First-principles data

- Ge2MnSe4 (space group C2/m), magnetic ordering: UUD: LDA (VWN) (remark: doubtful) energy relative to the solution from a ferromagnetic initial guess 10.88 meV per Mn atom
- Mn2Ti (space group Fd-3m), AFM ↑↑↓↓: WC (remark: doubtful: it includes the strain energy of another functional's geometry) energy relative to the solution from a ferromagnetic initial guess 4.019 meV per Mn atom
- MnSe2 (space group P-3m1), magnetic ordering: 120° spiral: rev-vdW-DF2 (remark: doubtful) energy relative to the solution from a ferromagnetic initial guess 12.02 meV per Mn atom
- PtMn2Ti (space group P4/mmm), AFM ↑↑↓↓: MS-PBEl (remark: doubtful) energy relative to the solution from a ferromagnetic initial guess 153.3 meV per Mn atom
- Al3MnNi2Y3 (space group P-62m), magnetic ordering: UUD: r2SCAN meta-GGA (remark: doubtful) energy relative to the solution from a ferromagnetic initial guess -12.27 meV per Mn atom
- PtMn3 (space group Pm-3m), 120° magnetic order: DFT-LDA (remark: doubtful: it includes the strain energy of another functional's geometry) energy relative to the solution from a ferromagnetic initial guess -105.1 meV per Mn atom
- PdMnSb4 (space group P2/m), +−+− spin arrangement: HSEsol (remark: doubtful: it includes the strain energy of another functional's geometry) energy relative to the solution from a ferromagnetic initial guess -3.566 meV per Mn atom
- MnNiGe (space group P63/mmc), spins 90° spiral: HSE06 hybrid DFT (remark: doubtful) energy relative to the solution from a ferromagnetic initial guess 53.82 meV per Mn atom
- MnPdP (space group Pmmn), spins 90° spiral: DFT-LDA (remark: doubtful: it includes the strain energy of another functional's geometry) energy relative to the solution from a ferromagnetic initial guess 111.4 meV per Mn atom
- Mn3Ge (space group Pm-3m), 120° magnetic order: DFT-LDA (remark: doubtful: it includes the strain energy of another functional's geometry) energy relative to the solution from a ferromagnetic initial guess 13.19 meV per Mn atom
- Sn2CoMn (space group P6/mmm), magnetic ordering: UUD: DFT-LDA (remark: doubtful) energy relative to the solution from a ferromagnetic initial guess 95.58 meV per Mn atom
- MnPd5As (space group P4/mmm), spins up-up-down: rev-vdW-DF2 (remark: doubtful) energy relative to the solution from a ferromagnetic initial guess 72.59 meV per Mn atom
- MnZn3Te4 (space group R3m), spins up-up-down: HSE06 hybrid DFT (remark: doubtful: the k-mesh, or the interpolation on it, may be too coarse) energy relative to the solution from a ferromagnetic initial guess -6.189 meV per Mn atom
- ZnNiMn2C (space group P4/mmm), magnetic ordering: UUD: r2SCAN meta-GGA (remark: doubtful) energy relative to the solution from a ferromagnetic initial guess -33.43 meV per Mn atom
- MnSnSe4 (space group P2/m), spins up-up-down-down: rVV10 (remark: doubtful) energy relative to the solution from a ferromagnetic initial guess 5.118 meV per Mn atom
- Mn4NbZr (space group F-43m), AFM ↑↑↓↓: rev-vdW-DF2 (remark: doubtful: it includes the strain energy of another functional's geometry) energy relative to the solution from a ferromagnetic initial guess 17.87 meV per Mn atom
- MnMoIr6 (space group P-6m2), spins up-up-down: r2SCAN meta-GGA (remark: doubtful) energy relative to the solution from a ferromagnetic initial guess 46.31 meV per Mn atom
- Ni3MnHf2 (space group R-3m), tetrahedral magnetic structure: DFT-LDA (remark: doubtful) energy relative to the solution from a ferromagnetic initial guess 57.12 meV per Mn atom